DFT results

trigonal indium aluminum antimonide (In$_5$AlSb$_6$) (space group P3m1)
functional: GGA-PBE
crystallographic density D$_x$: 5.199 g cm⁻³
average distance from each atom to its closest neighbor: 2.826 Å
unit-cell parameter a: 4.646 Å
lattice parameter c: 22.75 Å
average distance from the Sb site to its 4 nearest neighbors: 2.845 Å